Simulation summary

1. ferroelectric orthorhombic hafnium oxide, Al-on-Hf substitution (Al(Hf)): HSE06 (remark: the host's gap may be too narrow; not checked against measurements) transition level ε(1+/1-) measured from the VBM 1.29 eV, transition level ε(1+/1-) measured down from the CBM 4.79 eV